[r2SCAN+U] Al₃CrO₆ [R3̄, No. 148]: bulk elastic modulus = 250 GPa